GLLB-SC gives ordered PbS0.5Te0.5 in Pmm2 (-1.5% biaxial strain parallel to (100)) an average electron effective mass of 0.23 m0.
PBEsol+D3 gives ZnBa2N2 in I4/mmm (-1% biaxial strain parallel to (100)) (remark: doubtful: the gap is so narrow that the bands may be inverted) an average electron effective mass of 0.75 m0.
PBE predicts that InSc2Y3N6 in Pm ([100], [010] shear strain component = +1.8%) has an average electron effective mass of 0.25 m0.
optB88-vdW predicts that AlB3N2P2 in Pmm2 has an average electron effective mass of 0.55 m0.
PBEsol gives dicesium trisulfide in Cmc2_1 ([010], [001] shear strain component = +5.4%) an average electron effective mass of 0.64 m0.
LDA predicts that BiAuO2 in P3m1 has an average electron effective mass of 0.61 m0.
optB88-vdW predicts that Ge2SiN4 in Cc (+3.38% shear strain between [010] and [001]) has an average electron effective mass of 0.31 m0.
LDA gives HFeO2 in P-1 (4 GPa) (remark: doubtful) an average electron effective mass of 4.58 m0.
BLYP+U gives TiHfSr2O6 in Amm2 (-1.5% biaxial strain parallel to (001)) (remark: doubtful) an average electron effective mass of 1.79 m0.
PBEsol predicts that thenardite (Na2SO4) in Fddd has an average electron effective mass of 0.53 m0.
PBEsol gives Rb2GeSe3 in C2/m (uniaxial [001] strain of -1.6%) an average electron effective mass of 0.98 m0.
r2SCAN+D3(BJ) gives VOCl3 in P4_2/mnm (1.5 GPa) an average electron effective mass of 1.47 m0.
PBE predicts that GaIn2ScO6 in R3 has an average electron effective mass of 0.28 m0.
PBEsol predicts that Rb2SCl3I3 in R3m has an average electron effective mass of 0.40 m0.
PBE gives KRbBrI in P4/mmm (+2.4% biaxial strain parallel to (001)) an average electron effective mass of 0.38 m0.
PBEsol gives AlYInN3 in P2_1 an average electron effective mass of 0.37 m0.
RPBE gives Ge5Si7 in Cm (remark: doubtful) an average electron effective mass of 0.31 m0.
PBEsol predicts that YSc4InN6 in Cm (remark: doubtful) has an average electron effective mass of 0.40 m0.
TASK predicts that geikielite (magnesium titanate) in R-3 (2.5 GPa) (remark: doubtful) has an average electron effective mass of 4.51 m0.
PBEsol+D3 gives Ga4SeS3 in P3m1 (+1% biaxial strain in the (0001) plane) (remark: doubtful) an average electron effective mass of 0.16 m0.
PBEsol predicts that ordered Mg0.25Zn0.75O in P3m1 (-2.4% biaxial strain parallel to (0001)) (remark: doubtful: the differences between the cells may be largely numerical noise or rounding) has an average electron effective mass of 0.21 m0.
r2SCAN gives potassium germanium iodide in R3m (with the lattice vectors of TlGeI3) an average electron effective mass of 0.37 m0.
GLLB-SC predicts that BiAlO3 in R3m (+1.5% biaxial strain in the (0001) plane, other dimensions held) has an average electron effective mass of 0.37 m0.
PBEsol gives zincblende aluminum arsenide an average electron effective mass of 0.32 m0. Experiment gives it an electron mass of 0.35 m_e (zincblende, 300 K).